First-principles data

compound  system  method  remark  F 1s binding energy plus the adsorbate-free surface's work function, minus the 1s binding energy of F bonded to Cl in gaseous ClF3 at 1.71 Å from its heavy neighbor [eV]
(0001) face of ruthenium with 25% of its hcp hollows filled by oxygen in a 2×2 superstructure  F atom (in a molecule with no bond to the surface; bonded to Cl; F-Cl 1.67 Å) of intact adsorbed ClF3, adsorption density 0.99 nm⁻²  RPBE ΔSCF on r2SCAN+rVV10 geometries  not checked against measurements; partly dissociated, with a bond stretched by over 18%; at best metastable, as a reacted form is lower; a charge-transfer final state, so the main line may lie higher  -3.61